Simulation summary

* TiCu2Al (#99): LDA (VWN) density of states N(E) averaged over approximately EF ± 0.4 eV 0.472 states/eV per atom
* ZnPb3Si2 (Pn-3m): rSCAN (remark: doubtful) density of states N(E) averaged over approximately EF ± 0.4 eV 0.477 states/eV per atom
* Sr3Pt (#182): r²SCAN (remark: doubtful: the average over energy may be far from the value at the Fermi level itself, and can even change the other way) density of states N(E) averaged over approximately EF ± 0.4 eV 0.626 states/eV per atom
* Ca2LaIr (#62): mBEEF density of states N(E) averaged over approximately EF ± 0.4 eV 0.791 states/eV per atom
* La3Cu4P4O2 (#139), neutral Cu antisite on the P site (Cu_P) (4-fold site), 26-site supercell: HSE06 density of states N(E) averaged over approximately EF ± 0.4 eV 0.113 states/eV per atom
* double perovskite Ba2EuNbO6 (#87), Mo atom occupying a Nb lattice site (Mo_Nb), 1 of 4 replaced: PBEsol density of states N(E) averaged over approximately EF ± 0.4 eV 0.695 states/eV per atom, spin polarization P close to the Fermi level 99.99 %, net spin magnetization integrated over the cell 25 μB, maximum local spin moment 6.129 μB
* Zr4CoNi (#97): PBEsol density of states N(E) averaged over approximately EF ± 0.4 eV 1.178 states/eV per atom
* AgAl6 (#166), neutral Ag antisite on the Al site (Ag_Al) (site 1 of 3), 28-site supercell: HSE06 density of states N(E) averaged over approximately EF ± 0.4 eV 0.300 states/eV per atom